Computed values

AlNbN2 in R-3m; DFT-LDA; theoretical band gap: 0.00 eV